First-principles data

r²SCAN predicts that AlNi3Ta2 (P63/mmc, no. 194) has an absolute local spin moment on Ta including SOC of 0.43 μB, an absolute local spin moment on Ni including SOC of 0.39 μB and a total spin moment M_spin with spin–orbit coupling (SOC) of 2.28 μB per formula unit.

r²SCAN+rVV10 predicts that Cl8Hg2KRh (P-1, no. 2) has an E_hull of 28 meV atom⁻¹, a cohesive energy of 2.66 eV/atom, a mass density of 4.52 g/cc and a formation energy E_f calculated with spin–orbit coupling (SOC) of -1.099 eV/atom.